* Ba$_2$CaCrO$_6$ (space group Cmc2$_1$): r²SCAN+U density 3.94 g/cm³, energy above competing phases 108 meV/atom
* ilmenite LiNbO$_3$: r²SCAN density 4.41 g/cm³, cohesive energy 6.07 eV/atom [experiment: LiNbO3 (ilmenite, R3c): density = 4.628 g/cm³ (single crystal)]
* TaGe$_2$ (space group Pnma): LDA density 11.13 g/cm³, energy above competing phases 80 meV/atom, states at Fermi level 0.45 per eV per atom [experiment: TaGe2 (CrSi2 type, P6222): density = 11.392 g/cm³ (X-ray density)]
* SrB$_2$O$_4$ (space group Pbcn): r²SCAN density 3.34 g/cm³, energy above competing phases 7 meV/atom, cohesive energy 6.56 eV/atom
* LaNiGa (space group P4/nmm): GGA-PBEsol density 7.22 g/cm³, energy above competing phases 46 meV/atom, states at Fermi level 0.78 per eV per atom
* TlInP2 (space group P-4m2): r²SCAN+rVV10 density 6.01 g/cm³, energy above competing phases 108 meV/atom, cohesive energy 3.11 eV/atom
* Mg$_2$CdTe$_3$ (space group Pnnm): r²SCAN+rVV10 density 4.41 g/cm³, energy above competing phases 19 meV/atom, cohesive energy 2.92 eV/atom
* NbIr$_3$Zn$_2$ (space group R$\bar{3}$m), non-spin-polarized: r²SCAN density 15.19 g/cm³, cohesive energy 5.58 eV/atom, states at Fermi level 0.219 per eV per atom
* Ti$_4$C$_3$Bi (space group P2$_1$/m): r²SCAN density 5.99 g/cm³, energy above competing phases 71 meV/atom, cohesive energy 6.26 eV/atom, states at Fermi level 0.28 per eV per atom
* YCI (space group C2/m): rev-vdW-DF2 density 5.17 g/cm³, energy above competing phases -34 meV/atom, states at Fermi level 0.29 per eV per atom
* MgV$_2$O$_6$ (space group P$\bar{3}$): r²SCAN density 3.97 g/cm³, energy above competing phases 29 meV/atom, cohesive energy 5.77 eV/atom
* CsKSn2O3 (space group R-3m): r²SCAN density 4.43 g/cm³, energy above competing phases 20 meV/atom, cohesive energy 3.91 eV/atom